Simulation summary

tetragonal dimercury diiodide in I4/mmm, No. 139, at 1 GPa by rev-vdW-DF2 => computed minimum direct band gap 1.519 eV
tetragonal Pb3CdSe4 in P4/mmm, No. 123 by LDA => mean atomic volume 26.0 Å³ per atom
orthorhombic BaCaAg4Ge2S8 in P222, No. 16 by PET-OMAD-S (machine-learned potential) => wavenumber of the lowest-lying optical phonon at the Brillouin zone centre (negative if imaginary) 34.07 cm⁻¹
tetragonal Ti4FePd3 in P4/mmm, No. 123 by SevenNet-0 (machine-learned potential) => incompressibility 158 GPa
tetragonal Hf2FeCu in P4/mmm, No. 123 by r²SCAN => formation enthalpy -0.10 eV atom⁻¹
hexagonal ZrNiGa in P-62m, No. 189 by MACE-MPA-0 (machine-learned potential) => formation enthalpy -0.66 eV atom⁻¹
rhombohedral MgSnBr6 in R-3, No. 148 by r²SCAN => mean atomic volume 28.8 Å³ per atom
Cd7HgS7Se in R3m by HSE06 => computed bandgap 1.11 eV
tetragonal Mg4Pt3Al in P4/mmm, No. 123 by r²SCAN => formation enthalpy -0.73 eV atom⁻¹
rhombohedral Mn3MoO6 in R-3, No. 148 by HSEsol (remark: doubtful: the result may have an error that comes from the set-up or the analysis) => spectral reflectance at 589 nm 44.52 %, refractive index at 589 nm 2.322, extinction coefficient at 589 nm 2.389
orthorhombic Zn2AlNO2 in Cmc21, No. 36 by SevenNet-0+D3(BJ) (machine-learned potential) => mean atomic volume 11.6 Å³ per atom
rhombohedral Pd3Cu2AgIn2 in R3m, No. 160 by SevenNet-0 (machine-learned potential) (remark: without LO-TO splitting) => highest optical phonon frequency at Γ 160 cm⁻¹